First-principles data

With RPBE//rev-vdW-DF2, we obtain for cyclo[CH2CH2CH2CH2CHCH] adsorbed on Ru(10-11) (remark: the same calculation in rev-vdW-DF2 missed its lab check) an E$_{ads}$ (negative if bound) of -0.30 eV and an energy of formation from CH$_{4}$(g) and H$_{2}$(g) of 5.72 eV.
With r2SCAN, we obtain for $\mathrm{Ni_{Co}}$ in CoSi$_{2}$ (space group Fm$\bar{3}$m) (rich limits from the elemental reference phases or the onset of spontaneous vacancy formation, neglecting secondary compound phases) (remark: not checked against measurements) a Ni impurity formation energy in the Co-rich limit, referenced to bulk Ni of -0.25 eV and a Ni impurity formation energy in the Si-rich limit, referenced to bulk Ni of -1.48 eV.
With r2SCAN, we obtain for a Zn atom (bonded to 4 O at 1.95 to 2.04 Å) in amorphous In-Ga-Zn-O (In:Ga:Zn = 3:1:1) (defect-free quenched configuration #4) (remark: such values missed their lab check; a learned potential made the glass) a C_Q(⁶⁷Zn) of -14.3 MHz and an asymmetry parameter η of the electric field gradient tensor of 0.27.
With RPBE//rev-vdW-DF2, we obtain for the reaction SiICH3* → CH3* + SiI* on Si-terminated hexagonal MoSi2(10-11) a forward activation barrier from the adsorbed reactant of 1.18 eV.
With harmonic transition-state theory on optB88-vdW//rev-vdW-DF2, we obtain for acac ligand loss from Al(N(CH$_{3}$)$_{2}$)2(acac)* to give Al(N(CH$_{3}$)$_{2}$)2* and acac* on the Al/Co termination of CoAl(110) (acac: acetylacetonate) (remark: the same calculation in rev-vdW-DF2 missed its lab check on barriers) a log10 k$_{fwd}$ (s⁻¹) at 200 °C of 5.2, a log10 k$_{fwd}$ (s⁻¹) at 300 °C of 6.8, a log10 k$_{fwd}$ (s⁻¹) at 400 °C of 7.9, a base-10 logarithm of the per-site reverse rate constant in s⁻¹ at 300 °C and unit coverages of 10.1 and a log₁₀ of the surface reaction probability per collision from the gas phase at 300 °C of 0.0.
With r2SCAN+rVV10, we obtain for H2 adsorbed on a full inhibitor layer of trimethoxy(propyl)silane (bound by Si(nPr)(OMe)3 + H* → SiC5H13O2* + CH4O; 1.6 per nm²) on amorphous Ta$_{2}$O$_{5}$ with 4.7 OH/nm² (1.27 nm² supercell) (remark: one patch of a glass that a learned potential made; the slab has a lower form) a Δμ per cell on adsorption (positive for positive end outward) of 0.00 e Å, a shift in the adsorption energy due to zero-point vibrations of 0.08 eV and a harmonic adsorption entropy at 250 °C and 1 bar of -87 J/(mol K).
With LAK, we obtain for LaNi$_{4}$Si (space group Cmmm) (structure optimized with r2SCAN, axes chosen so that b > a > c) a (ρ₀λ)_a, constant mean free path of 17.3 ×10⁻¹⁶ Ω m², a ρλ along the b axis at constant λ of 10.2 ×10⁻¹⁶ Ω m², a ρ₀λ product along c (constant mean free path approximation) of 11.8 ×10⁻¹⁶ Ω m² and a resistivity × mean free path (constant MFP, based on direction-averaged conductivity) of 12.5 ×10⁻¹⁶ Ω m².
Calculations on $\mathrm{V_{Si}}$ in 4H-SiC (space group P6$_{3}$mc) (4H polytype, charge -1, spin 3/2, on the hexagonal site of Si, about C3v symmetry, nucleus: Si with 4 C at 1.88 to 1.89 Å, 4.74 Å from the atom with the most spin, mean of 3 alike) with HSE06 yield a N↑ − N↓ in the atom's Voronoi cell of -0.001 electrons.
Calculations on the reactant complex of the gas-phase reaction HfCp2Cl2 + HOSiH2OSiH2OH → Hf(OSiH2OSiH2OH)Cp2Cl + HCl (singlet; second reactant: a molecular model of a pair of neighbouring silanols; surface modeled: silica) with r2SCAN-D4//ωB97X-D3(BJ) (remark: not checked against measurements) yield an enthalpy minus the summed enthalpies of the isolated reactants, all at 298 K of -45.7 kJ mol⁻¹.
Calculations on perovskite-type BaTiO$_{3}$ in which zirconium replaces 3 of the titanium atoms in 8 formula units (single SQS realization, lattice and atoms fully relaxed at zero pressure, Cm, axes a$_{pc}$ ≤ b$_{pc}$ ≤ c$_{pc}$) with r2SCAN+rVV10 (remark: this method missed its lab check; the cell is polar, so this may be a frozen ferroelectric's response) yield an ω$_{soft}$ (E ∥ a) of 148 1/cm, a polar soft-mode frequency ω$_{SM}$ along b of 125 1/cm, an ω$_{soft}$ (E ∥ c) of 125 1/cm, a relative weight of the soft mode in the phonon part of the permittivity (E ∥ a) of 0.37, a fraction of the b-axis ionic permittivity due to the soft mode of 0.12 and a soft-mode share of the c-axis lattice permittivity of 0.12.
With r2SCAN, we obtain for an O atom (bonded to 2 In and 1 Ga; 3.83 Å from the defect) at an O vacancy (charge 0; the missing O was bonded to 2 In and 2 Zn; nearest metals In at 1.4 Å, Zn at 2.0 Å, Zn at 2.0 Å, Zn at 3.3 Å and Ga at 3.3 Å) in amorphous InGaZnO4 (cooled at 270 K/ps) (remark: such values missed their lab check; a learned potential made the glass; the structure isn't a minimum in HSE06; includes a lasting rearrangement of the glass) an electric quadrupole coupling constant C_Q of the O-17 nucleus of 5.37 MHz and an asymmetry parameter η of the electric field gradient tensor of 0.47.
With rev-vdW-DF2//r2SCAN+rVV10, we obtain for the reaction H(g) → H(surface) on initially clean Mo(110) after adsorption of 7.2 H atoms per nm² (0.84 nm² surface cell) (remark: r2SCAN+rVV10 missed its lab check) a mean energy change of the reaction on going from zero to this coverage of -3.16 eV.